DFT results

Ca2FeF6 (P-3m1, #164) | r2SCAN meta-GGA | total magnetic moment per atom: 0.00 μB per atom
AgCu3Ge4O12 (P2/m) | r2SCAN meta-GGA | total magnetic moment per atom: 0.00 μB per atom
CaPt2Al (R-3m, #166) | r2SCAN meta-GGA | total magnetic moment per atom: 0.00 μB per atom
Li2CuMn3O8 (C2/m, #12) | r2SCAN+U | total magnetic moment per atom: 0.57 μB per atom
NaAgLuF5 (Pmc21, #26) | r2SCAN meta-GGA | total magnetic moment per atom: 0.00 μB per atom
Ta3IrB6 (Pmm2, #25) | GGA-PBE | total magnetic moment per atom: 0.00 μB per atom
RbZn4P3 (P4/mmm, #123) | LAK | total magnetic moment per atom: 0.00 μB per atom
FeCr2O4 (ferrous chromite) (I41/amd, #141) | r2SCAN+U | total magnetic moment per atom: 0.29 μB per atom; vs lab value: FeCr2O4 (spinel, Fd-3m): saturation moment per atom 0.11 μB
SrGe2 (Pnma) | r2SCAN+rVV10 | total magnetic moment per atom: 0.00 μB per atom
CsSr2Cl5 (P4/mmm) | r2SCAN+rVV10 | total magnetic moment per atom: 0.00 μB per atom
NaAu3Zn2 (P6/mmm, #191) | GGA-PBE | total magnetic moment per atom: 0.00 μB per atom
K4Nb4V2O17 (P-3m1) | r2SCAN+rVV10 | total magnetic moment per atom: 0.00 μB per atom
NaAg3Bi2O6 (C2) | HSE06 hybrid DFT | total magnetic moment per atom: 0.00 μB per atom
Fe2OBr4 (C2/m) | r2SCAN+U+rVV10 | total magnetic moment per atom: 0.00 μB per atom
Co3Te2O10 (C2/m, #12) | r2SCAN+U+rVV10 | total magnetic moment per atom: 0.00 μB per atom
ZrWCoB6 (Pmma, #51) | r2SCAN meta-GGA | total magnetic moment per atom: 0.03 μB per atom
Zn (zinc metal) (R-3m, #166) | r2SCAN meta-GGA | total magnetic moment per atom: 0.00 μB per atom
CsAuHg (Cmcm, #63) | GGA-PBE | total magnetic moment per atom: 0.00 μB per atom
Ac2MgZn3Ge4 (P-4m2, #115) | r2SCAN+rVV10 | total magnetic moment per atom: 0.00 μB per atom
TlPdCrF6 (Pmmm, #47) | r2SCAN+U | total magnetic moment per atom: 0.00 μB per atom
TlY3F10 (Fm-3m, #225) | r2SCANh | total magnetic moment per atom: 0.00 μB per atom
NaRuIrO6 (P21/m, #11) | r2SCAN meta-GGA | total magnetic moment per atom: 0.00 μB per atom
LiLa2DyS5 (Cmc21, #36) | GGA-PBE (remark: 4f moments left out) | total magnetic moment per atom: 0.00 μB per atom
AlP (aluminum monophosphide) (Aem2, #39) | r2SCAN meta-GGA | total magnetic moment per atom: 0.00 μB per atom
c-sodium tetraselenophosphate | GGA-PBE | total magnetic moment per atom: 0.00 μB per atom
Y3Rh2As2 (R-3m) | GGA-PBE | total magnetic moment per atom: 0.10 μB per atom
(As2I4)(NH3) (P1, #1) | r2SCAN+D4 | total magnetic moment per atom: 0.00 μB per atom
ZrO2 (Cmcm) | GGA-PBE | total magnetic moment per atom: 0.00 μB per atom
K2Mn2FeS4 (Ccc2, #37) | GGA-PBE | total magnetic moment per atom: 0.44 μB per atom
Sc2Cu (I4/mcm) | GGA-PBE | total magnetic moment per atom: 0.36 μB per atom
Cu2MgO4 (P-1, #2) | DFT-LDA | total magnetic moment per atom: 0.00 μB per atom
Cs2AgBiCl6 double perovskite (Fm-3m) | r2SCAN+rVV10 | total magnetic moment per atom: 0.00 μB per atom